First-principles data

Formula	Case	Method	Remark	Net Rh growth per cycle (100 °C) [atoms/nm²]	Net Rh growth per cycle (200 °C) [atoms/nm²]	Net Rh growth per cycle (400 °C) [atoms/nm²]
thermal ALD of Rh on Rh(111) from RhCp(CO)2, then chd	doses: 10 Pa for 2 s then 100 Pa for 10 s, with 5 s purges, chd: 1,3-cyclohexadiene	a mean-field microkinetic model on RPBE//rev-vdW-DF2 (worse than guessing on published processes)	this model missed its lab check; the model has no sink for the precursor's carbon, so any that stays limits growth; no growth of Rh, with solid C favoured; that may be false, as this functional puts deposition too far uphill	0.00	0.00	0.0080